First-principles data

Formula  Symmetry  Method  Result
silver(II) hexafluoroantimonate  P-1, No. 2  r2SCAN+rVV10  nearest-neighbour Sb–F distance 1.85 Å; nearest-neighbour Ag–F distance 2.11 Å
BiMgO3  Pnma, No. 62  DFT (r2SCAN)  nearest-neighbour Mg–O distance 2.06 Å; nearest-neighbour Bi–O distance 2.15 Å
α-PbSnF4  P4/nmm  r2SCAN+rVV10  nearest-neighbour Sn–F distance 2.09 Å; nearest-neighbour Pb–F distance 2.49 Å
defect chalcopyrite zinc aluminum selenide  -  DFT (r2SCAN)  nearest-neighbour Al–Se distance 2.40 Å; nearest-neighbour Zn–Se distance 2.47 Å
Cu2CdSnTe3S  Cm  r2SCAN+rVV10  nearest-neighbour Cu–S distance 2.28 Å; nearest-neighbour Sn–S distance 2.49 Å; nearest-neighbour Cd–S distance 2.57 Å; nearest-neighbour Cu–Te distance 2.57 Å
Sr2Ca3Bi2Cu4O12  I4/mmm, No. 139  r2SCAN+rVV10  nearest-neighbour Cu–O distance 1.88 Å; nearest-neighbour Bi–O distance 2.03 Å; nearest-neighbour Ca–O distance 2.43 Å; nearest-neighbour Sr–O distance 2.60 Å
rubidium tetrafluoroaluminate  P4/mbm, No. 127  DFT (r2SCAN)  nearest-neighbour Al–F distance 1.76 Å; nearest-neighbour Rb–F distance 2.91 Å
Er2Mo2C3  C2/m, No. 12  DFT (r2SCAN)  nearest-neighbour Mo–C distance 2.05 Å; nearest-neighbour Er–C distance 2.41 Å